Calculated properties

Compound; Symmetry; Case; Functional; Remark; Result
SrAs2O4; C2; -; r²SCAN and r²SCAN+rVV10; -; "high-frequency dielectric constant ε_∞ 3.17; ε_ion 3.84; index of refraction 1.78; birefringence magnitude 0.140; sub-bandgap reflectance 0.079; electronic polarizability volume 12.3 Å³ per formula unit"
O3 Sn1 Zr1; R-3, rhombohedral; temperature: 600 K; r²SCAN+rVV10; -; "phonon frequency below which 50% of the heat is carried 40 cm-1; phonon frequency below which 90% of the heat is carried 107 cm-1"
Al5 Au1 Te8; P-42m, tetragonal; -; r²SCAN; signs depend on the cell's orientation; d14 coefficient for second-harmonic generation -40.9 pm/V
CaHfO3; R-3; at 600 K; r²SCAN; -; "phonon frequency below which 50% of the heat is carried 56 cm-1; phonon frequency below which 90% of the heat is carried 192 cm-1"